Calculated properties

We ran HSE on a neutral Te self-interstitial (Teᵢ) in tetragonal Se₃TeZn₄ in I4̄2m, No. 121 (32-atom supercell, referenced to the pure elements) (remark: doubtful: it includes the strain energy of another functional's geometry) and found that its defect formation energy is 3.12 eV.
When Mg8FePt11Pd8 in Cm is calculated with HSE, the electronic density of states near the Fermi level (within about 0.4 eV) is 0.357 states/eV per atom, the spin polarization near the Fermi level is -6.47 % and the maximum atom-resolved spin moment is 3.593 μB.
We ran GGA-PBEsol on an In substitutional on Sn (In_Sn) (next to 1 S, 3 Se and 2 Te) in orthorhombic SSe₂Sn₂Te in Imm2, No. 44 (substituted fraction x = 1/12) and found that its electronic density of states near the Fermi level (within about 0.4 eV) is 0.219 states/eV per atom.
When a hexagonal MgPdY(101̄0) slab in P6̄2m, No. 189 (6.4 Å slab) is calculated with r²SCAN, the mean NN distance is 2.786 Å, the separation of the film's two opposite outermost atomic planes is 4.943 Å and the minimum interatomic distance is 2.684 Å.
When Sc5Ni4Zn in P4/mmm is calculated with DFT-LDA, the electronic density of states near the Fermi level (within about 0.2 eV) is 0.729 states/eV per atom.
We ran GGA-PBEsol on a monoclinic AlFe₆Ga₂(100) slab in C2/m, No. 12 (7.9 Å slab) (remark: doubtful: the cells may differ in a second way, such as a distortion that only some of them made, so their differences needn't come from the stated change) and found that its magnetic moment is 1.56 μ_B/atom.
When tetragonal S₂Te₃Zn₅ in I4̄m2, No. 119 is calculated with Stillinger-Weber (force field), the volume is 24.9 A^3/atom.
When orthorhombic Au₂Co₂Cu₄Ru in Immm, No. 71 is calculated with PET-OMat-S (machine-learned potential), the K0 is 155 GPa.
We ran r²SCAN on BaNiGa2 in P21/m (remark: doubtful: the k-mesh, or the interpolation on it, may be too coarse) and found that its a is 4.087 Å.
When orthorhombic Ag₂Ca₃N₂Rh₂Sr in Fmmm, No. 69 is calculated with GGA-PBEsol, the volume is 19.4 A^3/atom.
When Ba6PdN in C2/m is calculated with PET-OMAD-S (machine-learned potential), the ΔHf is -0.27 eV/atom.
When tetragonal CoNb₂ in I4/mcm, No. 140 is calculated with HISS+SOC, the calculated bandgap is 0.00 eV.
We ran r²SCAN on a tetragonal CaGeTa(101) slab in P4/nmm, No. 129 (3.6 Å slab) and found that its mean NN distance is 2.766 Å, its separation of the film's two opposite outermost atomic planes is 2.678 Å and its minimum interatomic distance is 2.696 Å.
We ran r²SCAN on a hexagonal CoPd(112̄0) slab in P6̄m2, No. 187 (4.0 Å slab) (remark: doubtful) and found that its spin polarization near the Fermi level is -70.11 %.
We ran HISS on a monoclinic HgMgO₂(001) slab in C2/c, No. 15 (5.3 Å slab) and found that its calculated bandgap is 4.78 eV.
We ran DFT-LDA on a neutral Li vacancy (V_Li) in monoclinic HLiSe in Cc, No. 9 (72-atom supercell, referenced to the pure elements) (remark: doubtful: it includes the strain energy of another functional's geometry) and found that its defect formation energy is 3.53 eV.
We ran PBEsol+SOC on a (10-10) film of BaO (about 8 Å thick) and found that its ionization potential is 2.82 eV.
When hexagonal Al₃Hf₃IrSi₂ in P6̄2m, No. 189 is calculated with HSE, the calculated bandgap is 0.00 eV.
We ran GGA-PBEsol on trigonal Al₂PbSnTi₁₂ in P3m1, No. 156 and found that its K0 is 123 GPa.
When an orthorhombic Co₅Ga₆(001) slab in Immm, No. 71 (18.0 Å slab) is calculated with r²SCAN, the calculated bandgap is 0.00 eV.
When an orthorhombic Cu₅Ni(010) slab in Amm2, No. 38 (3.8 Å slab) is calculated with GGA-PBEsol, the specific surface energy is 2.06 J m-2.
When an orthorhombic CoFe₄(010) slab in Fmmm, No. 69 (7.9 Å slab) is calculated with GGA-PBEsol, the electronic density of states near the Fermi level (within about 0.2 eV) is 1.073 states/eV per atom, the spin polarization near the Fermi level is -14.17 % and the maximum atom-resolved spin moment is 2.708 μB.
When the (100) surface of SrMgSn in Pnma (8.1 Å film) is calculated with GGA-PBEsol, the specific surface energy is 0.98 J m-2.
When an orthorhombic Rh₂Zr(100) slab in Pnma, No. 62 (5.5 Å slab) is calculated with HSEsol, the WF is 3.82 eV.
When a sheet of Zr3Se4Te2 is calculated with r2SCAN+SOC, the ionization potential is 5.17 eV.
When a tetragonal Co₄Sn₆Y(100) slab in I4̄2m, No. 121 (9.9 Å slab) is calculated with GGA-PBEsol, the electronic density of states near the Fermi level (within about 0.2 eV) is 0.733 states/eV per atom, the spin polarization near the Fermi level is -21.67 % and the maximum atom-resolved spin moment is 0.923 μB.
When a neutral Ge vacancy (V_Ge) (site 2 of 3) in orthorhombic Ge₃Si₅Sn₄ in Pmm2, No. 25 (24-atom supercell, referenced to the pure elements) is calculated with HSE (remark: doubtful: it includes the strain energy of another functional's geometry), the defect formation energy is 1.67 eV.
We ran r²SCAN on a Pd substitutional on Co (Pd_Co) (next to 8 Co) in cubic Co₃Ga in Fm3̄m, No. 225 (substituted fraction x = 1/24) and found that its a is 5.701 Å, its avg. dopant–NN distance (8 neighbors) is 2.550 Å and its change in average atomic volume is 1.665 %.
We ran r²SCAN on the (100) surface of W5Mo in C2/m (9.5 Å film) and found that its specific surface energy is 4.35 J m-2.
When a tetragonal NOZr₄(110) slab in I4₁md, No. 109 (8.0 Å slab) is calculated with vdW-DF3-opt2 (remark: doubtful: it includes the strain energy of another functional's geometry), the specific surface energy is 2.49 J m-2.
When the (100) surface of Ca6AuAg in I4/mmm (13.0 Å film) is calculated with r²SCAN, the calculated bandgap is 0.00 eV.
When a cubic CoPtZn₂(110) slab in Fm3̄m, No. 225 (4.2 Å slab) is calculated with HSE, the WF is 4.42 eV.